{"formula": "SrPd2Si2", "case": "(100) slab, around 8 Å in thickness", "xc": "HSE", "WF [eV]": 3.77}
{"formula": "Co3Sn4(10-11) surface", "sg": "No. 166", "case": "10.3 Å thick layer", "xc": "r2SCAN+rVV10", "WF [eV]": 4.46}
{"formula": "LaYCu2Si2", "sg": "P-3m1", "case": "(11-20) surface, 8.3 Å film", "xc": "GGA-PBEsol", "remark": "doubtful: the cells may differ in a second way, such as a distortion that only some of them made, so their differences needn't come from the stated change", "WF [eV]": 3.61}
{"formula": "B2 ScZn(110) surface", "case": "14.0 Å thick layer", "xc": "GGA-PBEsol", "WF [eV]": 3.88}
{"formula": "Sr2PdAg(110) surface", "sg": "No. 225", "case": "10.6 Å thick layer", "xc": "GGA-PBEsol", "WF [eV]": 2.47}
{"formula": "Y3PdCu2(110) surface", "sg": "No. 123", "case": "9.7 Å thick layer", "xc": "r2SCAN+SOC", "WF [eV]": 3.22}
{"formula": "Zr5Ga3(101) surface", "sg": "No. 140", "case": "11.9 Å thick layer", "xc": "HSE", "WF [eV]": 3.66}
{"formula": "BaSr2CaSb2O(100) surface", "sg": "No. 107", "case": "12.3 Å thick layer", "xc": "mBEEF", "WF [eV]": 3.00}